titanium disilicide (Fddd), C54 cell with b < a < c, fully relaxed shear deformation in the (011)[01-1] slip system
functional: DFT (r2SCAN)
bond distance r_Ti–Si (bond with the largest elongation, shear strain 0%): 2.740 Å
bond distance r_Ti–Si (bond with the largest elongation, shear strain 1.4%): 2.754 Å
bond distance r_Ti–Si (bond with the largest elongation, shear strain 3.5%): 2.776 Å
bond distance r_Ti–Si (bond with the largest elongation, shear strain 7%): 2.815 Å
bond distance r_Ti–Si (bond with the largest elongation, shear strain 10.5%): 2.861 Å
bond distance r_Ti–Si (bond with the largest elongation, shear strain 14%): 2.913 Å